Formula; Symmetry; System; Theory; Remark; Result
T′-type La326; -; +1.2% (001) biaxial strain; PBEsol+DMFT; -; "maximum long-time d-shell magnetic moment in the paramagnetic phase 1.438 μ_B; largest instantaneous d-shell magnetic moment 1.628 μ_B"
Ta3NbO5; Cm; -; PBEsol+DMFT; -; "maximum long-time d-shell magnetic moment in the paramagnetic phase 0.062 μ_B; largest instantaneous d-shell magnetic moment 1.557 μ_B; quasiparticle mass enhancement 1.028"
trigonal SnMnCrO6; P312; -; PBEsol+DMFT; -; "maximum long-time d-shell magnetic moment in the paramagnetic phase 2.907 μ_B; largest instantaneous d-shell magnetic moment 3.109 μ_B"
hexagonal Mn4NiC2As; P-6m2; +0.8% (11-20) biaxial strain; PBEsol+DMFT; -; "maximum long-time d-shell magnetic moment in the paramagnetic phase 1.942 μ_B; largest instantaneous d-shell magnetic moment 2.594 μ_B"
orthorhombic Zr2CrMnCo2; Cmcm; +1.5% (100) biaxial strain; PBEsol+DMFT; -; "maximum long-time d-shell magnetic moment in the paramagnetic phase 1.177 μ_B; largest instantaneous d-shell magnetic moment 2.328 μ_B; quasiparticle mass enhancement 1.728"
orthorhombic Cr3Au5; Cmmm; +3% (001) biaxial strain; PBEsol+DMFT; not the ground state; "maximum long-time d-shell magnetic moment in the paramagnetic phase 4.464 μ_B; largest instantaneous d-shell magnetic moment 4.530 μ_B"
monoclinic Fe7Ni3; C2/m; +2% strain applied along the [001] axis; PBEsol+DMFT; -; "maximum long-time d-shell magnetic moment in the paramagnetic phase 1.665 μ_B; largest instantaneous d-shell magnetic moment 2.313 μ_B; quasiparticle mass enhancement 3.653"
TaMoN; P4/nmm; at 6 GPa; PBEsol+DMFT; -; "maximum long-time d-shell magnetic moment in the paramagnetic phase 0.091 μ_B; largest instantaneous d-shell magnetic moment 1.706 μ_B; quasiparticle mass enhancement 1.051"